First-principles data

[r²SCAN+SOC] InGaAlP3 in C2221 (remark: doubtful: it includes the strain energy of another functional's geometry): ΔE vs. Imm2 order = 0.620 meV atom⁻¹
[MACE-MPA-0 (machine-learned potential)] monoclinic Zn2MgS3 in Cm, Cm order: ΔE vs. Imm2 order = 3.981 meV atom⁻¹
[MACE-MPA-0 (machine-learned potential)] MgZn2O3 in Cc: ΔE vs. Imm2 order = -0.771 meV atom⁻¹
[DFT-PBEsol] In2Ga2AlN5 in C222 (remark: doubtful: it includes the strain energy of another functional's geometry): ΔE vs. Imm2 order = 0.285 meV atom⁻¹
[DFT-PBE] monoclinic In3AsSb2 in Cm, Cm order: ΔE vs. Imm2 order = 0.000 meV atom⁻¹
[Stillinger-Weber (force field)] monoclinic Zn2CdSe3 in Cm, Cm order: ΔE vs. Imm2 order = 2.781 meV atom⁻¹
[r²SCAN+rVV10] HfNb3N4 in Pmm2 (remark: doubtful: it includes the strain energy of another functional's geometry): ΔE vs. Imm2 order = 1.026 meV atom⁻¹
[DFT (LDA)] SnGe2C3 in Cm (remark: doubtful: it includes the strain energy of another functional's geometry): ΔE vs. Imm2 order = 17.82 meV atom⁻¹
[DFT-PBEsol] monoclinic Hg3S2Se in Cm: ΔE vs. Imm2 order = 1.786 meV atom⁻¹
[DFT-PBE] Al2GaP3 in Cm: ΔE vs. Imm2 order = -0.195 meV atom⁻¹
[GFN1-xTB (tight binding)] monoclinic Ga3PAs2 in Cm, Cm order: ΔE vs. Imm2 order = 0.902 meV atom⁻¹
[MACE-MPA-0 (machine-learned potential)] monoclinic Al2GaSb3 in Cc: ΔE vs. Imm2 order = -0.051 meV atom⁻¹